First-principles data

crystal & symmetry & case & theory & result \\
\hline
HfTi$_3$P$_2$(100) surface & I4mm, tetragonal & 3.6 Å slab & DFT-PBEsol & density of states within about 0.2 eV of the Fermi energy 1.331 states/eV per atom \\
IrPS$_3$Se & C2/m, monoclinic & two-dimensional (2D) nanosheet, 1-layer slab & rVV10 & conduction band minimum below the vacuum level 4.43 eV \\